{"formula": "calcium and tantalum co-doped zinc blende GaN, 16.7 at.% Ca and 8.33 at.% Ta on the cation sublattice", "case": "0 GPa, Ga₃₆Ca₈Ta₄N₄₈ quasirandom supercell, single configuration", "xc": "r²SCAN+rVV10", "average effective coordination number of Ga": 3.9, "d_mean(Ga), bond length [Å]": 1.956, "average effective coordination number of Ta": 3.9, "d_mean(Ta), bond length [Å]": 1.948, "average effective coordination number of Ca": 3.9, "d_mean(Ca), bond length [Å]": 2.264}
{"formula": "wurtzite GaN with Sc on 50% of the cation sites", "case": "(0001) film at +1% biaxial strain, one quasi-random Ga24Sc24N48 cell", "xc": "r²SCAN+rVV10", "average effective coordination number of Ga": 4.0, "d_mean(Ga), bond length [Å]": 1.970, "average effective coordination number of Sc": 4.0, "d_mean(Sc), bond length [Å]": 2.097, "average effective coordination number of N": 3.9, "d_mean(N), bond length [Å]": 2.024}
{"formula": "cubic (zinc blende) GaN with 4.17% cation substitution by Mg and 4.17% anion substitution by O", "case": "0 GPa, Ga₄₆Mg₂N₄₆O₂ quasirandom supercell, single configuration", "xc": "r²SCAN+rVV10", "average effective coordination number of Ga": 4.0, "d_mean(Ga), bond length [Å]": 1.943, "average effective coordination number of Mg": 4.0, "d_mean(Mg), bond length [Å]": 2.025, "average effective coordination number of N": 4.0, "d_mean(N), bond length [Å]": 1.943}
{"formula": "wurtzite GaN co-doped with Li (12.5% of cation sites) and Hf (25% of cation sites)", "case": "0 GPa, Ga₃₀Hf₁₂Li₆N₄₈ quasirandom supercell, single configuration", "xc": "r²SCAN+rVV10", "average effective coordination number of Ga": 3.9, "d_mean(Ga), bond length [Å]": 1.956, "average effective coordination number of Li": 3.8, "d_mean(Li), bond length [Å]": 2.082, "average effective coordination number of Hf": 4.0, "d_mean(Hf), bond length [Å]": 2.044}
{"formula": "calcium and titanium co-doped zinc blende GaN, 4.17 at.% Ca and 4.17 at.% Ti on the cation sublattice", "case": "0 GPa, Ga₄₄Ca₂Ti₂N₄₈ quasirandom supercell, single configuration", "xc": "r²SCAN+rVV10", "average effective coordination number of Ga": 4.0, "d_mean(Ga), bond length [Å]": 1.948, "average effective coordination number of Ti": 4.0, "d_mean(Ti), bond length [Å]": 1.925, "average effective coordination number of Ca": 4.0, "d_mean(Ca), bond length [Å]": 2.221}
{"formula": "vacancy-compensated Hf-doped rocksalt GaN (Hf on 18.8% and vacancies on 6.25% of all cation sites)", "case": "0 GPa, Ga₃₆Hf₉N₄₈ quasirandom supercell, single configuration", "xc": "r²SCAN+rVV10", "average effective coordination number of Ga": 5.3, "d_mean(Ga), bond length [Å]": 2.091, "average effective coordination number of Hf": 5.8, "d_mean(Hf), bond length [Å]": 2.170, "average effective coordination number of N": 5.2, "d_mean(N), bond length [Å]": 2.112}
{"formula": "La-doped layered hexagonal GaN (8.33% of cation sites, layers held flat)", "case": "film constrained in plane to the (0001) net of the wurtzite phase, equibiaxial strain +3%, alloy modeled by one Ga₄₄La₄N₄₈ SQS", "xc": "r²SCAN+rVV10", "average effective coordination number of Ga": 3.4, "d_mean(Ga), bond length [Å]": 1.927, "average effective coordination number of La": 4.2, "d_mean(La), bond length [Å]": 2.321, "average effective coordination number of N": 3.2, "d_mean(N), bond length [Å]": 1.928}
{"formula": "rocksalt-structured GaN with 8.33% of its cation sites taken by Ca and 8.33% by Si", "case": "0 GPa, Ga₄₀Ca₄Si₄N₄₈ quasirandom supercell, single configuration", "xc": "r²SCAN+rVV10", "average effective coordination number of Ga": 5.5, "d_mean(Ga), bond length [Å]": 2.096, "average effective coordination number of Si": 5.4, "d_mean(Si), bond length [Å]": 1.919, "average effective coordination number of Ca": 6.0, "d_mean(Ca), bond length [Å]": 2.316}
{"formula": "rock salt GaN with Mg on 25% of the cation sites and Zr on 25% of the cation sites", "case": "stress-free, one quasi-random Ga24Mg12Zr12N48 cell", "xc": "r²SCAN+rVV10", "average effective coordination number of Ga": 5.7, "d_mean(Ga), bond length [Å]": 2.139, "average effective coordination number of Zr": 5.9, "d_mean(Zr), bond length [Å]": 2.191, "average effective coordination number of Mg": 5.9, "d_mean(Mg), bond length [Å]": 2.217}
{"formula": "strontium and zirconium co-doped zinc blende GaN, 8.33 at.% Sr and 8.33 at.% Zr on the cation sublattice", "case": "0 GPa, Ga₄₀Sr₄Zr₄N₄₈ quasirandom supercell, single configuration", "xc": "r²SCAN+rVV10", "average effective coordination number of Ga": 4.0, "d_mean(Ga), bond length [Å]": 1.958, "average effective coordination number of Zr": 4.0, "d_mean(Zr), bond length [Å]": 2.074, "average effective coordination number of Sr": 3.9, "d_mean(Sr), bond length [Å]": 2.402}
{"formula": "calcium and tantalum co-doped zinc blende GaN, 8.33 at.% Ca and 4.17 at.% Ta on the cation sublattice", "case": "0 GPa, Ga₄₂Ca₄Ta₂N₄₈ quasirandom supercell, single configuration", "xc": "r²SCAN+rVV10", "average effective coordination number of Ga": 3.9, "d_mean(Ga), bond length [Å]": 1.951, "average effective coordination number of Ta": 4.0, "d_mean(Ta), bond length [Å]": 1.948, "average effective coordination number of Ca": 4.0, "d_mean(Ca), bond length [Å]": 2.242}
{"formula": "lithium and zirconium co-doped zinc blende GaN, 2.08 at.% Li and 4.17 at.% Zr on the cation sublattice", "case": "0 GPa, Ga₄₅Zr₂LiN₄₈ quasirandom supercell, single configuration", "xc": "r²SCAN+rVV10", "average effective coordination number of Ga": 4.0, "d_mean(Ga), bond length [Å]": 1.946, "average effective coordination number of Li": 4.0, "d_mean(Li), bond length [Å]": 2.030, "average effective coordination number of Zr": 4.0, "d_mean(Zr), bond length [Å]": 2.053}
{"formula": "wurtzite GaN with Sc on 8.33% of the cation sites", "case": "stress-free, one quasi-random Ga44Sc4N48 cell", "xc": "r²SCAN+rVV10", "average effective coordination number of Ga": 4.0, "d_mean(Ga), bond length [Å]": 1.948, "average effective coordination number of Sc": 4.0, "d_mean(Sc), bond length [Å]": 2.063, "average effective coordination number of N": 4.0, "d_mean(N), bond length [Å]": 1.955}
{"formula": "wurtzite GaN co-doped with Mg (8.33% of cation sites) and Zr (8.33% of cation sites)", "case": "(0001) film, in-plane biaxial strain 0%, a single quasi-random Ga₄₀Mg₄Zr₄N₄₈ configuration", "xc": "r²SCAN+rVV10", "average effective coordination number of Ga": 4.0, "d_mean(Ga), bond length [Å]": 1.950, "average effective coordination number of Mg": 4.0, "d_mean(Mg), bond length [Å]": 2.059, "average effective coordination number of Zr": 4.0, "d_mean(Zr), bond length [Å]": 2.060}
{"formula": "ZrO₂ (polar orthorhombic, No. 29) doped with Ga on 12.5% of cation sites and F on 6.25% of anion sites", "case": "0 GPa, Zr₂₈Ga₄O₆₀F₄ quasirandom supercell, single configuration", "xc": "r²SCAN+rVV10", "average effective coordination number of Ga": 5.0, "d_mean(Ga), bond length [Å]": 1.972, "average effective coordination number of Zr": 6.4, "d_mean(Zr), bond length [Å]": 2.131, "average effective coordination number of O": 3.2, "d_mean(O), bond length [Å]": 2.108}
{"formula": "wurtzite GaN with Li on 16.7% of the cation sites and Nb on 16.7% of the cation sites", "case": "stress-free, one quasi-random Ga32Li8Nb8N48 cell", "xc": "r²SCAN+rVV10", "average effective coordination number of Ga": 3.8, "d_mean(Ga), bond length [Å]": 1.939, "average effective coordination number of Li": 3.7, "d_mean(Li), bond length [Å]": 2.034, "average effective coordination number of Nb": 3.8, "d_mean(Nb), bond length [Å]": 1.949}